Computed values

formula	space group	case	functional	volume [Å³/atom]
BiNaCs$_2$I$_6$	P4/mmm, #123	P4/mmm chemical order, 67% hetero-pairs	r2SCAN	47.7